1. MoIrGeSi [P4mm]: DFT (PBEsol) mean density of states in a window of roughly ±0.2 eV centred on E$_{F}$ 0.572 states/eV per atom, Fermi velocity averaged over the Fermi surface 4.880 10⁵ m/s, Hill shear modulus 51.78 GPa, Hill Young's modulus E$_{H}$ 144.8 GPa, single-crystal elastic constant C11 293.1 GPa, single-crystal elastic constant C12 237.3 GPa
2. Ag2CuSnS4 [Fmm2]: r2SCAN meta-GGA bulk modulus K 66 GPa
3. LaTiSi [P4/nmm]: r2SCAN meta-GGA mean density of states in a window of roughly ±0.2 eV centred on E$_{F}$ 1.202 states/eV per atom, direction-averaged Drude plasma frequency 2.983 eV, in-plane Drude plasma frequency 2.924 eV, Drude ħω_p (c-axis component) 3.099 eV, ρ$_{0λ}$ averaged over transport directions 14.44 10⁻¹⁶ Ω m², resistivity–mean free path product in the basal plane 14.19 10⁻¹⁶ Ω m²
4. barium zirconium manganese oxide (Ba$_{2}$ZrMnO$_{6}$) [Fm$\bar{3}$m]: HSE06 hybrid DFT (remark: not the ground state) cell volume per atom 13.0 A^3/atom